Simulation summary

AlH(2,4-pentanedionate) on Al3Sc(111) with Al/Sc termination, acac: acetylacetonate | rev-vdW-DF2 | adsorbate Al–H bond length 1.66 Å
AlH2Cp adsorbed on Al-terminated γ-TiAl(110) | rev-vdW-DF2 (remark: a bond is so stretched that an adsorbate may be little more than its pieces; some starts fell apart, so it may be short-lived) | adsorbate Al–H bond length 1.82 Å